DFT results

When trigonal Ba1 Pd2 Sb2 Zr1 in P-3m1, No. 164 (+3% biaxial strain in (0001), no Poisson relaxation) is calculated with DFT (LDA), the computed band-gap energy is 0.0 eV.

When monoclinic Ni6 Rh3 Ta1 V2 in C2/m, No. 12 (+1.5% equibiaxial strain in (100)) is calculated with hybrid DFT (HSE06), the computed band-gap energy is 0.0 eV.

We ran DFT-PBEsol on Cu3Sc3SiSe8 in P-4 (on the lattice of Cu3Ga3SiSe8) and found that its computed band-gap energy is 1.1 eV.

When rhombohedral Ga4 Ir2 Mn1 in R-3m, No. 166 is calculated with DFT (r2SCAN), the computed band-gap energy is 0.0 eV.

We ran PBEsol+DMFT on tetragonal In1 Ir2 Nb2 in P4/mbm, No. 127 and found that its computed band-gap energy is 0.0 eV.

When NiPt3Se4 in Fmmm is calculated with PBEsol+DMFT, the computed band-gap energy is 0.0 eV.

We ran DFT-PBEsol on RhCo3Ag3Cu in P-4m2 (-2.25% biaxial strain in the (110) plane) and found that its computed band-gap energy is 0.0 eV.

We ran DFT-PBEsol on trigonal Ba2 Mn1 O3 in P-3m1, No. 164 and found that its computed band-gap energy is 0.4 eV.

We ran hybrid DFT (HSE06) on orthorhombic Al3 Ti2 Zn3 in Pmmm, No. 47 and found that its computed band-gap energy is 0.0 eV.

When rhombohedral As1 N7 Ni4 in R3, No. 146 is calculated with vdW-DF-C09, the computed band-gap energy is 0.0 eV.

In experiments on unstrained CuGaTe2 (chalcopyrite, I-42d), the band gap is 1.23 eV. When chalcopyrite CuGaTe2 (+3% [100] uniaxial strain) is calculated with hybrid DFT (HSE06), the computed band-gap energy is 1.3 eV.

We ran HSE06+D3(BJ) on monoclinic C18H16S2 in P2_1/c, No. 14 and found that its computed band-gap energy is 3.5 eV.

We ran hybrid DFT (HSE06) on MgCdRh8Zn4Sn2 in I4/mmm (on the lattice of MgCdRh8Zn4Ge2) and found that its computed band-gap energy is 0.0 eV.

We ran r2SCANh on monoclinic Al3 Ga1 In6 P10 in Pm, No. 6 (-4.5% equibiaxial strain in (100)) and found that its computed band-gap energy is 1.6 eV.

We ran hybrid DFT (HSE06) on SrCd5Bi4 in P-3m1 (-1% uniaxial strain along [11-20]) and found that its computed band-gap energy is 0.0 eV.

When cubic Fe1 Ta1 in Pm-3m, No. 221 (parallel spins) is calculated with DFT (LDA), the computed band-gap energy is 0.0 eV.

We ran vdW-DF-cx on rhombohedral Bi4 S1 Se3 Te2 in R3m, No. 160 and found that its computed band-gap energy is 0.6 eV.

We ran DFT (r2SCAN) on orthorhombic Au1 O1 Se1 Y1 in Cmme, No. 67 and found that its computed band-gap energy is 0.8 eV.

Experimentally, unstrained TiAl3 (phase not stated) has a band gap of 0 eV (metallic, no gap). We ran DFT (LDA) on L12 TiAl3 in Pm-3m, No. 221 (-1% [110] uniaxial strain) and found that its computed band-gap energy is 0.0 eV.

When cubic Co1 Ga1 Ni1 Ta1 in F-43m, No. 216 (using the TaCoNiAl cell parameters) is calculated with DFT (LDA), the computed band-gap energy is 0.0 eV.

We ran hybrid DFT (HSE06) on rhombohedral Pb3 Si13 in R3m, No. 160 (at 6 GPa) and found that its computed band-gap energy is 0.0 eV.

When Fe6GaAl5 in Cmmm (spins ferromagnetic) is calculated with vdW-DF-C09, the computed band-gap energy is 0.0 eV.

When AuAlSe2 in R3m is calculated with DFT (LDA), the computed band-gap energy is 0.0 eV.

We ran DFT (r2SCAN) on Ba2TiSnS6 in P4mm (-0.8% biaxial strain in the (001) plane) (remark: doubtful: the gap is so narrow that the bands may be crossed or inverted) and found that its computed band-gap energy is 0.0 eV.

When monoclinic C10H12N2 in Cc, No. 9 (at 1 GPa) is calculated with GW (G₀W₀@r2SCAN), the computed band-gap energy is 4.8 eV.

When tetragonal ordered Ti0.8Zr0.2Fe in P4/mmm, No. 123 (at 6 GPa) is calculated with N12, the computed band-gap energy is 0.0 eV.

We ran hybrid DFT (HSE06) on orthorhombic As3 B2 Ga2 N1 in Amm2, No. 38 and found that its computed band-gap energy is 0.0 eV.

We ran hybrid DFT (HSE06) on tetragonal Ag1 Ba2 O4 Y1 in P4/mmm, No. 123 and found that its computed band-gap energy is 3.2 eV.

We ran rev-vdW-DF2 on monoclinic O4 Ru1 in C2/c, No. 15 (+0.75% [100] uniaxial strain) and found that its computed band-gap energy is 2.3 eV.

We ran HSE12s+SOC on hexagonal Hf2 S1 in P6_3/mmc, No. 194 (-0.8% [1-100] uniaxial strain) and found that its computed band-gap energy is 0.0 eV.

We ran hybrid DFT (HSE06) on rhombohedral C2 Si2 Sn1 in R3m, No. 160 and found that its computed band-gap energy is 0.0 eV.

We ran hybrid DFT (HSE06) on hexagonal Bi2 Hf6 Sn1 in P-62c, No. 190 and found that its computed band-gap energy is 0.0 eV.